DFT-HSE06 predicts that the copper tin tungsten selenide Cu6SnWSe8 [F-43m] has a formation energy from the elements of -0.43 eV/atom.

PET-OMAD-S (machine-learned potential) gives the hafnium aluminum carbide Hf5AlC2 [P-6m2] a formation energy from the elements of -0.62 eV/atom.